Computed values

Within HSE06, SrRh3Sn2 (No. 183) (remark: doubtful) is found to have a density of states within about 0.2 eV of the Fermi level of 0.251 states/eV per atom. Within PBEsol, ScRhGa (No. 187) (remark: without LO-TO splitting) is found to have a highest zone-center phonon of 248 cm-1. Rb2VCl3F (No. 71) (+2.4% uniaxial strain along [001]) was studied in HSE06 (remark: not the ground state), where its magnetic moment equals 0.4 μB/atom. ordered Cd0.4Zn0.6O (No. 8) (+2.4% uniaxial strain along [100], other dimensions held) was studied in PET-MAD-S 1.6 (machine-learned potential), where its energy relative to the unstrained cell equals 4.846 meV/atom and its uniaxial stress, positive in tension equals 4.812 GPa.